Calculations on monoclinic intermetallic Sr4YPt4 (C2/m) with SG4 (remark: doubtful: it includes the strain energy of another functional's geometry) yield a heat of formation of -0.64 eV per atom.